First-principles data

[PBEsol] PtCu2 (I4/mmm), (100) surface, 6.9 Å film: electron work function = 4.7 eV
[LDA] Ni2CuSn (Cmcm), (001) face, 4.3-Å-thick slab: electron work function = 4.8 eV
[PBE] rock-salt ZrN (Fm-3m), (110) surface, 6.4 Å film: electron work function = 2.9 eV; vs measured: ZrN (Fm-3m): work function 3.9 eV
[WC] TiSe2, Sb_Ti defect in a sheet, with 14.3% antimony and +3% equibiaxial strain in the sheet plane: electron work function = 5.5 eV